First-principles data

We ran RPBE ΔSCF on r²SCAN+rVV10 geometries on a surface Cu atom (bonded to 9 Cu, and to I and Sn of the adsorbate; level with the adsorbate-free surface's top heavy atom; one of 2 alike) beside reacted SnI4 (split into I2Sn (on Cu) and 2 × I (on Cu)) on clean Cu(111) (coverage = 1.14/nm2) (remark: its lab check passed, but had no case like this; other products may be lower) and found that its core-level Cu 2p3/2 binding energy (from the Fermi level, calibrated to one measured line) is 932.88 eV and its core-level Cu 2p3/2 binding-energy shift (relative to the substrate's own line) is 0.07 eV.